Calculated properties

ordered Cr5Sn0.5Ge0.5 in Cmmm (superlattice with a 1 + 1 repeat) was studied in AM05 (remark: doubtful: it includes the strain energy of another functional's geometry), where its formation energy per atom equals 0.1 eV per atom.
Within SG4, Pd2AlCu in Pmma (4 + 4 superlattice) is found to have a formation energy per atom of -0.5 eV per atom.